Calculated properties

When Ti2Mo4ZnGeC4 in P-6m2 is calculated with r²SCAN, the density is 7.65 g/cm³, the energy above competing phases is 52 meV/atom, the cohesive energy is 6.05 eV/atom and the states at Fermi level is 0.53 per eV per atom.
When HfCd in Cmcm is calculated with PBEsol, the volume is 20.9 Å³ per atom.
When the (331) surface of ZrTaCo4 in F-43m is calculated with r²SCAN, the surface energy is 2.57 J/m².
We ran r²SCAN on Ag12Cu4TeBr15 in I-43m and found that its density is 5.24 g/cm³, its energy above competing phases is 43 meV/atom, its cohesive energy is 2.63 eV/atom and its states at Fermi level is 0.32 per eV per atom.
When the (0001) surface of MoHg7As7P6 in R3 is calculated with r2SCAN+rVV10, the surface energy is 0.24 J/m².
We ran r2SCAN+rVV10 on Pt2CuAl in I4/mmm and found that its formation energy is -0.75 eV per atom.
We ran the RPA on the rivals' mixture (on r2SCAN's orbitals) on Co₆TiGe₆ in P6/mmm, hexagonal and found that its energy above the rivals' mixture by the RPA is -21 meV per atom.
When the Hᵢ defect in Os₃Zr₃GeP₂ in P-62m, hexagonal is calculated with r²SCAN, the binding energy of one added H atom is -0.61 eV, the volume that one added H atom takes up is 3.0 Å³ and the change of the cell's net moment with one H atom added is 0.00 μB.
We ran r²SCAN on IrLa₆O₁₂ in R-3, rhombohedral and found that its bulk modulus is 130 GPa.
We ran r2SCAN+rVV10 on Zr₇Cs₃BCl₂₀ in R-3c, rhombohedral and found that its formation energy is -2.24 eV per atom.
We ran HSE06 on Ag8Hg3Sn4TcTe8Se8 in C2 and found that its calculated band gap is 0.35 eV.
We ran r2SCAN+rVV10 on Be₃Cd₂Se₄S in P1, triclinic and found that its formation energy is -0.86 eV per atom.
When NbRbO₃ in P4₂/m, tetragonal is calculated with r²SCAN, the net magnetic moment is 0.00 μB per atom.
We ran HSE06 on Zn₃LaN₃ in P6₃/mmc, hexagonal and found that its formation energy is -0.37 eV per atom.
We ran r2SCAN+rVV10 on Hf₃CaN₄ in R-3m, rhombohedral and found that its net magnetic moment is 0.00 μB per atom.
We ran r²SCAN on ThZr2N in Cmmm and found that its density is 8.62 g/cm³, its cohesive energy is 6.48 eV/atom and its states at Fermi level is 0.572 per eV per atom.